DFT results

Calculations on Ti_Co at the Si-terminated CoSi2(111)/Ru(0001) coincidence interface (1 solute per 0.86 nm², 7:13 surface unit cell match, twist angle 5.2°, Ru strain 2% and 2%) with r2SCAN (remark: not checked against measurements; an idealized interface, with no sites tried inside the Ru; the conductor would break within itself first) yield a free-surface segregation energy from its most stable form, off the lattice sites beside an empty Co site, in bulk CoSi2 (negative if bound) (solute on the Ru fracture surface) of -0.36 eV.